DFT results

r²SCAN predicts that LaNiIrGa2 (space group P4/nmm) has a worst-axis resistivity scaling figure of merit ρ0 × λ of 24.5 ×10⁻¹⁶ Ω m².

r²SCAN gives Sc3FeRu2 (space group P4/mmm) an average net Bader charge per Sc atom of 1.46 e, an average net Bader charge per Fe atom of -1.03 e and an average net Bader charge per Ru atom of -1.67 e.

r²SCAN predicts that Ca4Zn3Ge (space group R-3m) has a hyperbolic window width of 0.00 eV and an interband ε2 averaged over 800–2500 nm of 19.

r²SCAN+rVV10 gives Ba1 Bi1 P1 (space group Cmcm) a hyperbolic window width of 2.24 eV and an interband ε2 averaged over 800–2500 nm of 13.